DFT results

Q: What does OFR2 give for Ga2B2As3Sb (P1)?
A: The reflectance at 589 nm is 39.52 %, the refractive index at 589 nm is 4.337, the extinction coefficient at 589 nm is 0.450, the refractive index at 193 nm is 1.240 and the extinction coefficient at 193 nm is 2.791.